DFT results

When triclinic Cu13Si2 (P-1, triclinic) is calculated with r2SCAN, the density is 8.46 g/cm³, the energy above competing phases is 28 meV/atom, the cohesive energy is 4.02 eV/atom and the states at Fermi level is 0.27 per eV per atom.